Calculated properties

orthorhombic SrZrO3(001) surface (Pnma, #62), 8.6 Å slab by PET-MAD-S 1.6 (machine-learned potential) → surface energy per unit area 1.36 J/m²